Simulation summary

RbLiCrO<sub>4</sub> [P31c, No. 159] by r²SCAN -> frequency of the strongest Raman-active phonon 929 cm⁻¹, integrated intensity of the strongest Raman line as a percentage of the total 31, Raman efficiency (strongest line) 140 ×10⁻⁹ per cm per sr, Raman efficiency summed over all modes 460 ×10⁻⁹ per cm per sr, average electronic contribution to the dielectric constant 2.69
GaAl(PO4)2 [C2] by r²SCAN -> frequency of the strongest Raman-active phonon 338 cm⁻¹, integrated intensity of the strongest Raman line as a percentage of the total 20, Raman efficiency (strongest line) 23 ×10⁻⁹ per cm per sr, Raman efficiency summed over all modes 110 ×10⁻⁹ per cm per sr, average electronic contribution to the dielectric constant 2.30
Ca3GeS4 [Pmm2] by r²SCAN -> frequency of the strongest Raman-active phonon 61 cm⁻¹, integrated intensity of the strongest Raman line as a percentage of the total 61, Raman efficiency (strongest line) 44000 ×10⁻⁹ per cm per sr, Raman efficiency summed over all modes 73000 ×10⁻⁹ per cm per sr, average electronic contribution to the dielectric constant 6.75
WMoS4 [Amm2] by r2SCAN+rVV10 and r2SCAN -> frequency of the strongest Raman-active phonon 422 cm⁻¹, integrated intensity of the strongest Raman line as a percentage of the total 39, Raman efficiency (strongest line) 1400 ×10⁻⁹ per cm per sr, Raman efficiency summed over all modes 3700 ×10⁻⁹ per cm per sr, average electronic contribution to the dielectric constant 10.95
K<sub>2</sub>Pb<sub>2</sub>O<sub>3</sub> [I2<sub>1</sub>3, No. 199] by r²SCAN -> frequency of the strongest Raman-active phonon 199 cm⁻¹, integrated intensity of the strongest Raman line as a percentage of the total 25, Raman efficiency (strongest line) 730 ×10⁻⁹ per cm per sr, Raman efficiency summed over all modes 2900 ×10⁻⁹ per cm per sr, average electronic contribution to the dielectric constant 4.68
ZnIn<sub>2</sub>Te<sub>4</sub> [P-42m, No. 111] by r2SCAN+rVV10 and r2SCAN -> frequency of the strongest Raman-active phonon 109 cm⁻¹, integrated intensity of the strongest Raman line as a percentage of the total 35, Raman efficiency (strongest line) 9400 ×10⁻⁹ per cm per sr, Raman efficiency summed over all modes 27000 ×10⁻⁹ per cm per sr, average electronic contribution to the dielectric constant 8.79
C<sub>3</sub>H<sub>4</sub>KN<sub>7</sub>O [P2<sub>1</sub>, No. 4] by r2SCAN+rVV10 and r2SCAN -> frequency of the strongest Raman-active phonon 1597 cm⁻¹, integrated intensity of the strongest Raman line as a percentage of the total 15, Raman efficiency (strongest line) 150 ×10⁻⁹ per cm per sr, Raman efficiency summed over all modes 960 ×10⁻⁹ per cm per sr, average electronic contribution to the dielectric constant 2.65
Zn<sub>2</sub>TeSe [P-4m2, No. 115] by r2SCAN+rVV10 and r2SCAN -> frequency of the strongest Raman-active phonon 191 cm⁻¹, integrated intensity of the strongest Raman line as a percentage of the total 80, Raman efficiency (strongest line) 230 ×10⁻⁹ per cm per sr, Raman efficiency summed over all modes 280 ×10⁻⁹ per cm per sr, average electronic contribution to the dielectric constant 7.18